crystal & functional & remark & result \\
\hline
P3121 Te(10-10) on I4/mmm Ca4Sb2O(001) & r2SCAN+rVV10 & - & separation work 0.60 J/m²; closest atomic contact across the interface 2.93 Å; interfacial dipole 0.81 eV \\
PtTe(0001) (R3̄m) on top of cuprous oxide (111) (Pn3̄m) & r2SCAN+rVV10 & this method failed a lab check: work of separation & separation work 0.87 J/m² \\
chrome carbide (001) (Pnma) on top of Sb₂Te₂Se(0001) (R3̄m) & r2SCAN+rVV10 & this method failed a lab check: work of separation & separation work 1.62 J/m² \\
indium phosphate (011) (Cmcm) on top of lead telluride (100) (Fm3̄m) & r2SCAN+rVV10 & - & separation work 0.46 J/m²; closest atomic contact across the interface 2.45 Å; interfacial dipole 1.00 eV \\
calcium oxide (100) (Fm3̄m) on top of samarium oxysulfide (0001) (P3̄m1) & r2SCAN+rVV10 & - & separation work 1.02 J/m²; closest atomic contact across the interface 2.33 Å; interfacial dipole -1.13 eV \\
silver pertechnetate (001) (I4₁/a) on top of holmium oxide (100) (Ia3̄) & r2SCAN+rVV10 & - & separation work 1.07 J/m²; closest atomic contact across the interface 2.08 Å; interfacial dipole -0.40 eV \\
triiron silicide (111) (Fm3̄m) on top of digallium pentatelluride (100) (I4/m) & r2SCAN+rVV10 & this method failed a lab check: work of separation & separation work 2.45 J/m² \\
lanthanum gallate (110) (Pnma) on top of barium antimonate (112̄0) (P3̄1m) & r2SCAN+rVV10 & - & separation work 1.86 J/m²; closest atomic contact across the interface 1.83 Å; interfacial dipole -0.97 eV \\